Simulation summary

a single Cl adatom on Cu(111)
functional: transition-state theory on r2SCAN+rVV10
remark: this method missed its lab check on barriers; only a scale, as the barrier is under 3 kT
rate per path of hopping in the easiest direction (100 °C): 1.6e+11 s⁻¹
rate per path of hopping in the easiest direction (250 °C): 3.4e+11 s⁻¹
rate per path of hopping in the easiest direction (400 °C): 5.2e+11 s⁻¹